Q: What does r2SCAN meta-GGA give for the orthorhombic NbWO4(100) surface (space group Cmmm) (film thickness 3.5 Å)?
A: The density of states within about 0.2 eV of the Fermi level is 0.544 states/eV per atom.

Q: What does DFT (PBE) give for Al4PBi2Sb (space group P3m1)?
A: The density of states within about 0.2 eV of the Fermi level is 0.052 states/eV per atom.